compound  symmetry  system  functional  remark  Ea^eff (V_Re, a axis, 300 °C), formation + migration [eV]
Al6Re  Cmcm  0.2 at.% excess Al  r2SCAN + dilute-defect thermodynamics  this method missed its lab check on diffusion in compounds; a lower path may exist; may not be converged with the cell's size  4.24